At the PBE0-D3(BJ)//ωB97X-D3(BJ) level, electron-impact cracking of SnCl4(OH2) gas to SnCl4⁺ + H2O + 2e⁻ (remark: not checked against measurements) shows a thermochemical threshold at 0 K of 11.32 eV.

According to HSE06 on r²SCAN geometries, a Ga atom (neighbours O at 1.84, 1.85, 1.89 and 1.99 Å; nearest metal Ga at 2.69 Å; 2.05 Å from the defect) at an O vacancy holding one H (charge 0; as H on metal; the missing O was bonded to 3 Ga; nearest metals Ga at 1.8 Å, Ga at 2.0 Å, Ga at 2.1 Å, Ga at 3.2 Å and Ga at 3.4 Å) in amorphous Ga2O3 (remark: a learned potential made the glass; this form is never the stable one in HSE06) has a s-like net spin within the atom's PAW radius of 0.025 electrons, a n_p↑ − n_p↓ within the atomic PAW sphere of 0.032 electrons and a local d spin magnetization in the PAW sphere of 0.019 electrons.

At the PBE0-D3(BJ)/SMD//B3LYP-D4 with 12 explicit outer waters level, the aqueous half-reaction [Ce(C2H5NO2)(OH)(H2O)5]³⁺ + H2O + e⁻ ⇌ [Ce(C2H4NO2)(H2O)7]²⁺ (ligand, in any protonation state: glycinate) (remark: the method's mean absolute error on like measurements is 0.19 V) shows a standard redox potential (vs. SHE) of 1.62 V.

At the HSE06 on r²SCAN geometries level, an O atom (bonded to 4 In at 2.06 to 2.54 Å) in amorphous In-Ga-Zn oxide (In:Ga:Zn = 3:2:1) (defect-free, quenched sample 2) (remark: such values missed their lab check; a learned potential made the glass) shows a ¹⁷O NMR quadrupolar coupling parameter C_Q of 2.71 MHz.